Calculated properties

compound  space group  system  functional  remark  result
gaseous BeF  -  name: beryllium monofluoride  ωB97M-V//ωB97X-D3(BJ)  -  Be 2s component of the MO hosting the attached electron after geometry relaxation of the anion 79 %; proportion of the added electron's orbital lying outside the occupied shells of the free atoms at the optimized anion geometry 17 %; r.m.s. radius of the attached electron's orbital in the geometry-optimised anion 2.1 angstrom
elementary step CH2OH* + * → HCHO* + H* on NbSi2(10-12) with Si termination  -  -  rev-vdW-DF2  not checked against measurements; the surface itself rearranges  Δ_rE for separately adsorbed species -0.67 eV
reaction Rh(acac)(CO)2* → Rh(CH3C(O)CHC(CH2)O)(CO)2* + H* on Rh(111) precovered with 10.2 Si per nm²  -  1.57 nm² cell, acac: acetylacetonate  RPBE//rev-vdW-DF2  -  reaction barrier measured from the adsorbed reactant 1.15 eV; transition-state energy referenced to the vapour-phase reactant -0.43 eV
reaction cod* → cyclo[CCH2CH2CHCHCH2CH2CH]* + H* on Al-terminated θ-CuAl2(001)  -  cod: 1,5-cyclooctadiene  rev-vdW-DF2  -  stretched C-H bond length in the TS geometry (bond breaking) 1.56 angstrom; modulus of the imaginary harmonic frequency of the transition structure on a rigid slab 1215 1/cm; total net Bader charge of the adsorbed species in the TS geometry -2.31 e; ZPE correction to the forward barrier -0.19 eV
amorphous GaZnO_x (Ga/Zn = 1/2)  -  Zn atom (bonded to 4 O; 2.70 Å from the defect) at interstitial H (charge -1; as a hydroxyl; nearest metals Zn at 2.5 Å, Zn at 2.7 Å, Zn at 2.8 Å, Ga at 2.9 Å and Ga at 3.0 Å)  LAK on r2SCAN geometries  such values missed their lab check; a learned potential made the glass; it may ionize in a larger cell; metals trap two of the electrons, and in HSE06 such forms are almost never as stable as charge +1  ⁶⁷Zn quadrupole coupling constant (C_Q) 14.0 MHz
InGaZnO4 (IGZO)  #10  silicon dopant on a gallium site next to the oxygen self-interstitial, Ga and Zn ordered in rows, charge 0, spin 1/2, about C1 symmetry, nucleus: O with 2 Ga at 1.86 to 2.10 Å and 2 Zn at 1.93 to 2.01 Å, 4.61 Å from the atom with the most spin  DD-PBE0 on HSE06 geometries  this charge is never the stable one  a_iso(¹⁷O) -8.16 MHz; axial component of the ¹⁷O hyperfine tensor, (A∥ − A_iso)/2 -4.03 MHz; nuclear quadrupole coupling constant of ¹⁷O -2.09 MHz; net spin within the atom's Voronoi cell 0.022 electrons
a-SiO2 surface with an areal OH density of 4.1 × 10¹⁴ cm⁻²  -  reaction O-H* + AlMe3 → O-AlMe2* + CH4 (first ligand exchange), 1.45 nm² supercell  transition-state theory on HSE06-D3(BJ)//r2SCAN+rVV10 with a ωB97M-V cluster correction  r2SCAN+rVV10 missed its lab check on barriers; one patch of a glass that a learned potential made  log10(k/s⁻¹) from the adsorbed state at 100 °C 10.1; log10(k/s⁻¹) from the adsorbed state at 200 °C 10.7; log10(k/s⁻¹) from the adsorbed state at 300 °C 11.1; log10(k/s⁻¹) from the adsorbed state at 400 °C 11.4
near-interface V_O, monoclinic HfO2(001) on amorphous SiO2  -  distance from interface 2 into m-HfO2: 0.8 Å, site bonded to 2 hafnium atoms  HSE06  one site in one model  net spin magnetic moment in charge state -1 1 μB; d_min(Hf–Hf) across the vacancy, q = -1 3.16 angstrom; largest local magnetic moment by Hirshfeld analysis, on Hf, charge state -1 0.47 μB
the reaction TiCpNCl2* → TiCpNCl* + Cl* on N/Ti-terminated TiN(100)  -  -  harmonic transition-state theory on rev-vdW-DF2  this method missed its lab check on barriers  log10 of the forward rate constant in s⁻¹ at 200 °C 6.2; log10 of the forward rate constant in s⁻¹ at 300 °C 7.2; log10 of the forward rate constant in s⁻¹ at 400 °C 7.9; 300 °C reverse rate constant per site at unit coverages, log10(k/s⁻¹) 5.3
half-Heusler AuMgSn  -  -  RPBE + Boltzmann transport with electron-phonon scattering  the same calculation in r2SCAN missed its lab check on Hall coefficients for a constant mean free path  ordinary low-field Hall coefficient R_H at 295 K (negative for electrons) 2.98 ×10⁻¹⁰ m³/C; phonon-limited μ_H(295 K) 32 cm²/(V s)
a 4-atom Al cluster on bare β-Si3N4(0001)  -  unreacted with the surface  HSE06+D3(BJ)//r2SCAN+rVV10  the same calculation in r2SCAN+rVV10 missed its lab check; the surface is metastable, as it has a lower form  energy of the heaped or upright form less the flat-lying form 0.40 eV
HfZrO4 (HZO)  #2  sodium dopant on a hafnium site, ordered alloy, under the most favorable growth conditions for the defect, Δμ_Na = -2.29 eV and Δμ_Hf = -9.21 eV relative to the elemental phases  r2SCAN with HSE06 band edges + a polaron self-interaction correction  not checked against measurements  formation energy E_f of the defect with charge -2 for a Fermi level at the top of the valence band 7.43 eV